Formula	Symmetry	Method	Result
Cu3Au-type VPt3	-	GGA-PBEsol	λep (minority spin) 0.10; minority-spin transport electron-phonon coupling constant 0.11
sodium tetrachlorogallate (NaGaCl4)	P212121	r2SCAN and r2SCAN+rVV10	clamped-ion dielectric permittivity ε(∞) 2.69; ionic permittivity 3.21; refraction index 1.64; n_max − n_min 0.012; below-bandgap Fresnel reflectance 0.059; electronic part of the polarisability (αel) 12.8 Å³ per formula unit